DFT results

r2SCAN meta-GGA gives Au$_{4}$GeSn$_{3}$Sr$_{2}$ (space group P$\bar{4}$m2) a reflectance (450 nm) of 45 %, a reflectance (550 nm) of 55 %, a reflectance (633 nm) of 59 % and a reflectance (650 nm) of 60 %.
r2SCAN meta-GGA predicts that Al$_{5}$MoRu$_{6}$ (space group Cmmm) has a reflectance (450 nm) of 53 %, a reflectance (550 nm) of 50 %, a reflectance (633 nm) of 47 % and a reflectance (650 nm) of 46 %.
r2SCAN meta-GGA gives ThCr2Si2-type As$_{2}$BaPd$_{2}$ a reflectance (450 nm) of 42 %, a reflectance (550 nm) of 51 %, a reflectance (633 nm) of 55 % and a reflectance (650 nm) of 55 %.
r2SCAN+rVV10 gives Mo$_{2}$Se$_{3}$Te (space group Pm) a reflectance (450 nm) of 40 %, a reflectance (550 nm) of 38 %, a reflectance (633 nm) of 37 % and a reflectance (650 nm) of 36 %.
r2SCAN meta-GGA gives YbFe4Ge2 (space group P42/mnm) a reflectance (450 nm) of 45 %, a reflectance (550 nm) of 49 %, a reflectance (633 nm) of 54 % and a reflectance (650 nm) of 54 %.
r2SCAN meta-GGA predicts that Ni2ZnSn (space group Fm-3m) has a reflectance (450 nm) of 42 %, a reflectance (550 nm) of 44 %, a reflectance (633 nm) of 35 % and a reflectance (650 nm) of 35 %.
r2SCAN meta-GGA gives Au$_{5}$Ca$_{2}$Ga$_{2}$ (space group P4/mmm) a reflectance (450 nm) of 64 %, a reflectance (550 nm) of 68 %, a reflectance (633 nm) of 72 % and a reflectance (650 nm) of 72 %.
r2SCAN meta-GGA gives AgAl$_{3}$Sc$_{4}$ (space group Pmmm) a reflectance (450 nm) of 52 %, a reflectance (550 nm) of 55 %, a reflectance (633 nm) of 57 % and a reflectance (650 nm) of 57 %.
r2SCAN meta-GGA gives Ga$_{4}$LaSc (space group P6/mmm) a reflectance (450 nm) of 49 %, a reflectance (550 nm) of 58 %, a reflectance (633 nm) of 53 % and a reflectance (650 nm) of 54 %.
r2SCAN meta-GGA predicts that Al$_{4}$PtY (space group Cmcm) has a reflectance (450 nm) of 58 %, a reflectance (550 nm) of 56 %, a reflectance (633 nm) of 60 % and a reflectance (650 nm) of 61 %.
r2SCAN meta-GGA predicts that Cu$_{5}$FeGa$_{2}$ (space group P4/mmm) has a reflectance (450 nm) of 57 %, a reflectance (550 nm) of 63 %, a reflectance (633 nm) of 67 % and a reflectance (650 nm) of 68 %.
r2SCAN meta-GGA predicts that TiTaFe2 (space group Fm-3m) has a reflectance (450 nm) of 53 %, a reflectance (550 nm) of 52 %, a reflectance (633 nm) of 56 % and a reflectance (650 nm) of 56 %.
r2SCAN meta-GGA gives Pd$_{12}$Y$_{3}$Zr (space group P4/mmm) a reflectance (450 nm) of 59 %, a reflectance (550 nm) of 55 %, a reflectance (633 nm) of 52 % and a reflectance (650 nm) of 52 %.
r2SCAN meta-GGA gives Al$_{4}$Mg$_{5}$Zn$_{4}$ (space group I4/m) a reflectance (450 nm) of 84 %, a reflectance (550 nm) of 82 %, a reflectance (633 nm) of 79 % and a reflectance (650 nm) of 79 %.
r2SCAN meta-GGA gives CO$_{5}$Sc$_{6}$ (space group C2/m) a reflectance (450 nm) of 31 %, a reflectance (550 nm) of 76 %, a reflectance (633 nm) of 84 % and a reflectance (650 nm) of 85 %.
r2SCAN meta-GGA gives B$_{2}$Ni$_{2}$Sc (space group C2/c) a reflectance (450 nm) of 44 %, a reflectance (550 nm) of 49 %, a reflectance (633 nm) of 51 % and a reflectance (650 nm) of 51 %.
r2SCAN meta-GGA predicts that TaNiCu (space group P-6m2) has a reflectance (450 nm) of 59 %, a reflectance (550 nm) of 59 %, a reflectance (633 nm) of 56 % and a reflectance (650 nm) of 56 %.
r2SCAN meta-GGA predicts that BiGaMg$_{2}$ (space group P4/mmm) has a reflectance (450 nm) of 72 %, a reflectance (550 nm) of 65 %, a reflectance (633 nm) of 62 % and a reflectance (650 nm) of 64 %.
r2SCAN meta-GGA predicts that B$_{4}$W (space group P6$_{3}$/mmc) has a reflectance (450 nm) of 46 %, a reflectance (550 nm) of 52 %, a reflectance (633 nm) of 54 % and a reflectance (650 nm) of 54 %.
r2SCAN meta-GGA gives Sn$_{4}$Zr$_{5}$ (space group P6$_{3}$/mcm) a reflectance (450 nm) of 45 %, a reflectance (550 nm) of 46 %, a reflectance (633 nm) of 53 % and a reflectance (650 nm) of 53 %.
r2SCAN meta-GGA gives PdPtYZn (space group R3m) a reflectance (450 nm) of 49 %, a reflectance (550 nm) of 51 %, a reflectance (633 nm) of 56 % and a reflectance (650 nm) of 57 %.
r2SCAN+rVV10 gives AsCa$_{2}$ (space group I4/mmm) a reflectance (450 nm) of 34 %, a reflectance (550 nm) of 27 %, a reflectance (633 nm) of 28 % and a reflectance (650 nm) of 29 %.
r2SCAN meta-GGA gives InLa$_{2}$PtZn (space group P2$_{1}$/m) a reflectance (450 nm) of 47 %, a reflectance (550 nm) of 55 %, a reflectance (633 nm) of 54 % and a reflectance (650 nm) of 54 %.
r2SCAN meta-GGA predicts that Ba$_{3}$NiSr (space group Pm$\bar{3}$m) has a reflectance (450 nm) of 56 %, a reflectance (550 nm) of 62 %, a reflectance (633 nm) of 57 % and a reflectance (650 nm) of 57 %.
r2SCAN meta-GGA predicts that AuMoPd$_{4}$ (space group Pmmm) has a reflectance (450 nm) of 69 %, a reflectance (550 nm) of 68 %, a reflectance (633 nm) of 67 % and a reflectance (650 nm) of 67 %.
r2SCAN meta-GGA gives AgPtY$_{2}$ (space group P2$_{1}$/m) a reflectance (450 nm) of 44 %, a reflectance (550 nm) of 49 %, a reflectance (633 nm) of 54 % and a reflectance (650 nm) of 57 %.
r2SCAN meta-GGA predicts that Au$_{4}$MgY$_{5}$ (space group P4/mmm) has a reflectance (450 nm) of 39 %, a reflectance (550 nm) of 43 %, a reflectance (633 nm) of 52 % and a reflectance (650 nm) of 54 %.
r2SCAN meta-GGA gives Hg$_{4}$Ra (space group I4/mmm) a reflectance (450 nm) of 55 %, a reflectance (550 nm) of 62 %, a reflectance (633 nm) of 64 % and a reflectance (650 nm) of 63 %.
r2SCAN meta-GGA predicts that Ca$_{2}$GaNi$_{3}$ (space group P6$_{3}$/mmc) has a reflectance (450 nm) of 51 %, a reflectance (550 nm) of 54 %, a reflectance (633 nm) of 63 % and a reflectance (650 nm) of 64 %.
r2SCAN meta-GGA gives Ca$_{2}$Ni$_{4}$Sb$_{3}$Zn (space group P$\bar{4}$m2) a reflectance (450 nm) of 38 %, a reflectance (550 nm) of 50 %, a reflectance (633 nm) of 54 % and a reflectance (650 nm) of 54 %.
r2SCAN meta-GGA predicts that Ga$_{2}$Mo$_{2}$Y (space group I4/mmm) has a reflectance (450 nm) of 58 %, a reflectance (550 nm) of 59 %, a reflectance (633 nm) of 54 % and a reflectance (650 nm) of 54 %.
r2SCAN meta-GGA predicts that SrAgIn11 (space group C2/m) has a reflectance (450 nm) of 83 %, a reflectance (550 nm) of 82 %, a reflectance (633 nm) of 82 % and a reflectance (650 nm) of 82 %.